crystal  symmetry  system  method  remark  result
Ge2PtS2Te2  -  neutral Ge on the Pt site in a sheet, 35-atom supercell, elemental reference states  SG4  doubtful: it includes the strain energy of another functional's geometry  formation enthalpy 1.79 eV
Sn5AgSb4  I4/mmm  (100) surface plane, d_slab = 9.0 Å  DFT (PBEsol)  -  surface energy σ 0.40 J/m2